Ba2FeWO6 in I4/mmm
functional: r²SCAN+U
magnetic moment: 0.00 μB per atom

vacancy-ordered double perovskite Cs2PtCl6 in Fm-3m
functional: r²SCAN
magnetic moment: 0.00 μB per atom

Mg2Cu2ZnSi in Ama2
functional: r²SCAN
magnetic moment: 0.00 μB per atom

CdPbPo2 in R-3m
functional: r²SCAN+rVV10
magnetic moment: 0.00 μB per atom

AsF5 in P63/mmc
functional: r²SCAN
magnetic moment: 0.00 μB per atom

CaMgCo2H6 in P4/mmm
functional: r²SCAN
magnetic moment: 0.00 μB per atom

NaBiO2 in P42mc
functional: r²SCAN+rVV10
magnetic moment: 0.00 μB per atom

Li2MnNi4Ga3 in R3m
functional: r²SCAN
magnetic moment: 0.48 μB per atom

NaCa2Ir3O9 in Cmcm
functional: r²SCAN
remark: the magnetic order is undecided
magnetic moment: 0.26 μB per atom

Mn3RhSi in P21
functional: PBE
magnetic moment: 0.00 μB per atom

low-temperature Ni3Sn2
functional: r²SCAN
magnetic moment: 0.00 μB per atom

La2CBr2 in P-3m1
functional: rev-vdW-DF2
magnetic moment: 0.00 μB per atom